Computed values

crystal & case & functional & remark & result \\
\hline
Nb_2 cluster on clean NiSi(010), Miller index in the Pnma setting (b = shortest axis) & best structure found, including reacted configurations & r2SCAN+rVV10 & this method missed its lab check; may include a change of the surface itself; it reacts with the surface, and a lower structure may well be missing; the thin slab distorts; the surface is metastable, as it has a lower form & per-atom dissociation energy of the supported cluster into isolated adatoms 0.12 eV \\
palladium cluster (n = 4) on a bare TiC(100) substrate & lowest total energy among the structures sampled, no cluster-surface reaction & DFT-PBEsol & the same calculation in r2SCAN+rVV10 missed its lab check & per-atom dissociation energy of the supported cluster into isolated adatoms 0.43 eV; ΔE for detaching one adatom to infinite separation on the surface 0.72 eV; energy per atom relative to the bulk metal 0.43 eV; cohesive energy per atom of the adsorbed cluster, including its bonding to the surface, vs. free atoms (positive = bound) 4.01 eV; fragmentation energy, N → 2 + 2 atoms, both fragments adsorbed 0.77 eV \\
3-atom Cu cluster adsorbed on Cl-passivated Si(100)-2×1, one Cl bonded to every dimer atom & lowest total energy among the structures sampled, no cluster-surface reaction & DFT-PBEsol & the same calculation in r2SCAN+rVV10 missed its lab check; an atom lies within the surface; includes the cost of raising sunken adatoms to the surface; rests on an intact structure that is metastable against reacting with the surface; the flat form isn't level & per-atom dissociation energy of the supported cluster into isolated adatoms 0.30 eV; ΔE for detaching one adatom to infinite separation on the surface 0.61 eV \\
a 2-atom Ti cluster on bare monoclinic HfO2(-111) & lowest form found, unreacted with the surface & r2SCAN+rVV10 & this method missed its lab check; rests on an intact structure that is metastable against reacting with the surface & per-atom dissociation energy of the supported cluster into isolated adatoms 0.42 eV; ΔE for detaching one adatom to infinite separation on the surface 0.83 eV; energy per atom relative to the bulk metal 1.67 eV; cohesive energy per atom of the adsorbed cluster, including its bonding to the surface, vs. free atoms (positive = bound) 3.20 eV \\
a 2-atom Mg cluster on bare AlN(10-10) & lowest form found, unreacted with the surface & HSE06+D3(BJ)//r2SCAN+rVV10 & the same calculation in r2SCAN+rVV10 missed its lab check; the program warned about an electronic state & per-atom dissociation energy of the supported cluster into isolated adatoms -0.02 eV; ΔE for detaching one adatom to infinite separation on the surface -0.03 eV; cohesive energy per atom of the adsorbed cluster, including its bonding to the surface, vs. free atoms (positive = bound) 1.54 eV \\
Zn_2 on ML 1T-HfS$_2$ & lowest total energy among the structures sampled, no cluster-surface reaction & DFT-PBEsol & the same calculation in r2SCAN+rVV10 missed its lab check & per-atom dissociation energy of the supported cluster into isolated adatoms 0.26 eV; ΔE for detaching one adatom to infinite separation on the surface 0.53 eV; energy per atom relative to the bulk metal 1.08 eV; cohesive energy per atom of the adsorbed cluster, including its bonding to the surface, vs. free atoms (positive = bound) 0.50 eV \\
silver cluster (n = 6) on a bare RuO$_2$(110) substrate & lowest total energy among the structures sampled, no cluster-surface reaction & r2SCAN+rVV10 & this method missed its lab check; the slab's magnetism may be an artefact & per-atom dissociation energy of the supported cluster into isolated adatoms 0.86 eV; ΔE for detaching one adatom to infinite separation on the surface 0.97 eV; energy per atom relative to the bulk metal 0.60 eV; cohesive energy per atom of the adsorbed cluster, including its bonding to the surface, vs. free atoms (positive = bound) 2.58 eV; fragmentation energy, N → 4 + 2 atoms, both fragments adsorbed 0.82 eV; fragmentation energy, N → 3 + 3 atoms, both fragments adsorbed 0.83 eV \\
a 2-atom Bi cluster on bare ZrN(100) & lowest form found, unreacted with the surface & DFT-PBEsol & the same calculation in r2SCAN+rVV10 missed its lab check & per-atom dissociation energy of the supported cluster into isolated adatoms -0.24 eV; ΔE for detaching one adatom to infinite separation on the surface -0.47 eV; cohesive energy per atom of the adsorbed cluster, including its bonding to the surface, vs. free atoms (positive = bound) 2.85 eV \\
a 4-atom Sn cluster on bare WC(0001), ending in W & lowest form found, unreacted with the surface & r2SCAN+rVV10 & this method missed its lab check; a larger cell may hold a lower, longer shape & per-atom dissociation energy of the supported cluster into isolated adatoms 0.46 eV; ΔE for detaching one adatom to infinite separation on the surface 0.50 eV; cohesive energy per atom of the adsorbed cluster, including its bonding to the surface, vs. free atoms (positive = bound) 4.66 eV; fragmentation energy, N → 2 + 2 atoms, both fragments adsorbed 0.57 eV \\
4-atom Mn nucleus on a Mo(110) substrate & lowest total energy among the structures sampled, no cluster-surface reaction & DFT-PBEsol & the same calculation in r2SCAN+rVV10 missed its lab check & per-atom dissociation energy of the supported cluster into isolated adatoms 0.36 eV; ΔE for detaching one adatom to infinite separation on the surface 0.57 eV; cohesive energy per atom of the adsorbed cluster, including its bonding to the surface, vs. free atoms (positive = bound) 4.06 eV; fragmentation energy, N → 2 + 2 atoms, both fragments adsorbed 0.70 eV \\
copper cluster (n = 5) on a bare GaAs(110) substrate & lowest total energy among the structures sampled, no cluster-surface reaction & r2SCAN+rVV10 & this method missed its lab check; may include a change of the surface itself; an atom lies within the surface; the intact adatom is only metastable & per-atom dissociation energy of the supported cluster into isolated adatoms 0.71 eV \\
Ru_3 on α-cristobalite SiO$_2$(101) with 4.9 Cl/nm² & lowest total energy among the structures sampled, no cluster-surface reaction & rev-vdW-DF2 & the same calculation in r2SCAN+rVV10 missed its lab check; may include a change of the surface itself; rests on an intact structure that is metastable against reacting with the surface & per-atom dissociation energy of the supported cluster into isolated adatoms 1.80 eV; ΔE for detaching one adatom to infinite separation on the surface 3.19 eV \\
niobium cluster (n = 5) on a bare MgO(100) substrate & lowest total energy among the structures sampled, no cluster-surface reaction & rev-vdW-DF2 & the same calculation in r2SCAN+rVV10 missed its lab check & per-atom dissociation energy of the supported cluster into isolated adatoms 3.17 eV; ΔE for detaching one adatom to infinite separation on the surface 3.64 eV; energy per atom relative to the bulk metal 2.52 eV; fragmentation energy, N → 3 + 2 atoms, both fragments adsorbed 4.17 eV \\
Pt_2 on single-layer MoSe$_2$ & lowest total energy among the structures sampled, no cluster-surface reaction & DFT-PBEsol & the same calculation in r2SCAN+rVV10 missed its lab check; the flat form isn't level & per-atom dissociation energy of the supported cluster into isolated adatoms 0.05 eV; ΔE for detaching one adatom to infinite separation on the surface 0.09 eV; energy per atom relative to the bulk metal 2.94 eV \\
adsorbed niobium cluster of 3 atoms on clean α-Al$_2$O$_3$(0001) & lowest total energy among the structures sampled, no cluster-surface reaction & rev-vdW-DF2 & the same calculation in r2SCAN+rVV10 missed its lab check; a much lower form may have been missed; the heaped form may be barely stable, or a saddle & per-atom dissociation energy of the supported cluster into isolated adatoms 1.57 eV; ΔE for detaching one adatom to infinite separation on the surface 2.96 eV; energy per atom relative to the bulk metal 2.32 eV \\
Sb_6 on ML 1T-PtSe$_2$ & lowest total energy among the structures sampled, no cluster-surface reaction & DFT-PBEsol & the same calculation in r2SCAN+rVV10 missed its lab check; the intact adatom is only metastable; a cluster changed between flat and heaped in this method; the flat form isn't level & per-atom dissociation energy of the supported cluster into isolated adatoms 1.83 eV; ΔE for detaching one adatom to infinite separation on the surface 2.30 eV \\
2-atom Cu nanocluster on the (0001) face of 4H-SiC, with one hydrogen atom bound to each outermost silicon atom & lowest total energy among the structures sampled, no cluster-surface reaction & DFT-PBEsol & the same calculation in r2SCAN+rVV10 missed its lab check; rests on an intact structure that is metastable against reacting with the surface & per-atom dissociation energy of the supported cluster into isolated adatoms 0.58 eV; ΔE for detaching one adatom to infinite separation on the surface 1.16 eV \\
a 3-atom Fe cluster on bare GaN(10-10) & lowest form found, unreacted with the surface & rev-vdW-DF2 & the same calculation in r2SCAN+rVV10 missed its lab check; the intact adatom is only metastable; a cluster changed between flat and heaped in this method & per-atom dissociation energy of the supported cluster into isolated adatoms 0.84 eV; ΔE for detaching one adatom to infinite separation on the surface 1.11 eV \\
Zn_2 on single-layer MoTe$_2$ & lowest total energy among the structures sampled, no cluster-surface reaction & HSE06+D3(BJ)//r2SCAN+rVV10 & the same calculation in r2SCAN+rVV10 missed its lab check & per-atom dissociation energy of the supported cluster into isolated adatoms -0.06 eV; ΔE for detaching one adatom to infinite separation on the surface -0.11 eV; cohesive energy per atom of the adsorbed cluster, including its bonding to the surface, vs. free atoms (positive = bound) 0.42 eV \\
a 6-atom Mn cluster on bare CoSi2(111), ending in a Si-Co-Si trilayer & lowest form found, unreacted with the surface & r2SCAN+rVV10 & this method missed its lab check; a larger cell may hold a lower, longer shape; the flat form isn't level & per-atom dissociation energy of the supported cluster into isolated adatoms -0.83 eV; ΔE for detaching one adatom to infinite separation on the surface -0.75 eV; cohesive energy per atom of the adsorbed cluster, including its bonding to the surface, vs. free atoms (positive = bound) 3.72 eV; fragmentation energy, N → 4 + 2 atoms, both fragments adsorbed -0.97 eV \\
Bi_3 on ML 1T-SnS$_2$ & lowest total energy among the structures sampled, no cluster-surface reaction & DFT-PBEsol & the same calculation in r2SCAN+rVV10 missed its lab check; the intact adatom is only metastable & per-atom dissociation energy of the supported cluster into isolated adatoms 0.88 eV; ΔE for detaching one adatom to infinite separation on the surface 1.68 eV \\
4-atom Mg cluster on a single sheet of h-BN & lowest total energy among the structures sampled, no cluster-surface reaction & r2SCAN+rVV10 & this method missed its lab check; a larger cell may hold a lower, longer shape & per-atom dissociation energy of the supported cluster into isolated adatoms 0.40 eV; ΔE for detaching one adatom to infinite separation on the surface 0.96 eV; energy per atom relative to the bulk metal 1.28 eV; cohesive energy per atom of the adsorbed cluster, including its bonding to the surface, vs. free atoms (positive = bound) 0.54 eV; fragmentation energy, N → 2 + 2 atoms, both fragments adsorbed 1.31 eV \\
Ta_3 on TiN(111):F, with F in all sites of the next N layer & best structure found, including reacted configurations & RPBE & the same calculation in r2SCAN+rVV10 missed its lab check; it reacts with the surface, and a lower structure may well be missing; an idealized termination & per-atom dissociation energy of the supported cluster into isolated adatoms 1.04 eV; energy per atom relative to the bulk metal 2.04 eV; cohesive energy per atom of the adsorbed cluster, including its bonding to the surface, vs. free atoms (positive = bound) 5.44 eV \\
3-atom Mg nucleus on an Ag(111) substrate & lowest total energy among the structures sampled, no cluster-surface reaction & DFT-PBEsol & the same calculation in r2SCAN+rVV10 missed its lab check & per-atom dissociation energy of the supported cluster into isolated adatoms 0.05 eV; ΔE for detaching one adatom to infinite separation on the surface 0.21 eV; energy per atom relative to the bulk metal 0.04 eV; cohesive energy per atom of the adsorbed cluster, including its bonding to the surface, vs. free atoms (positive = bound) 1.67 eV \\
Ti_6 on single-layer MoS$_2$ & lowest total energy among the structures sampled, no cluster-surface reaction & DFT-PBEsol & the same calculation in r2SCAN+rVV10 missed its lab check; the intact adatom is only metastable; rests on an intact structure that is metastable against reacting with the surface & per-atom dissociation energy of the supported cluster into isolated adatoms 1.36 eV; ΔE for detaching one adatom to infinite separation on the surface 1.38 eV \\
a 3-atom Sb cluster on bare TaC(100) & lowest form found, unreacted with the surface & RPBE & the same calculation in r2SCAN+rVV10 missed its lab check & per-atom dissociation energy of the supported cluster into isolated adatoms -0.26 eV; ΔE for detaching one adatom to infinite separation on the surface 0.01 eV; cohesive energy per atom of the adsorbed cluster, including its bonding to the surface, vs. free atoms (positive = bound) 2.36 eV \\